Formula, Symmetry, Case, Theory, Remark, Volume per atom [Å³/atom]
Al1 C1 Zr3, No. 221, +0.5% biaxial strain in the (001) plane, PET-OMat-S (machine-learned potential), -, 18.6
Ge3 Pt7 Si1, No. 187, -, PBEsol, doubtful: it relaxed to a cell whose proportions differ from the given one's by over 8%, 15.7
In1 S6 Y3, No. 36, -0.75% uniaxial strain along [100], r2SCAN, -, 23.5
BaMgO2, P4/nmm, -, rigid-ion Morse (force field), -, 15.2